DFT results

Q: What does r2SCAN+rVV10 give for the band of the twist of CH2 bonded to C and Si (mixed with the rock of CH3 bonded to C; the lower in wavenumber of 2 such; one mode per cell) at the reacting site after the step O-H* + Si(nPr)(OMe)3 → O-Si(nPr)(OMe)2* + MeOH on α-cristobalite SiO2(101) surface with 4.9 single silanol groups per nm² (in-plane cell area of 1.6 nm²) (remark: not checked against measurements; the product may have lower forms)?
A: The infrared band strength per cell for out-of-plane polarisation is 0.5 km/mol.

Task: estimate the r2SCAN+rVV10 result for the band of the Si-Cl stretch of Cl bonded to Si (one mode per cell) at the reacting site after the step SiH3Cl(g) → SiH2Cl* + H* (at the two atoms of one dimer (bare Si and bare Si)) on clean (2 × 1) Si(001) surface (in-plane cell area of 2.4 nm²) (remark: not checked against measurements; this method's intensities are noisy on Si and Ge, and weak ones by twofold or more; the product may have lower forms).
Answer: infrared band strength per cell for out-of-plane polarisation 7.1 km/mol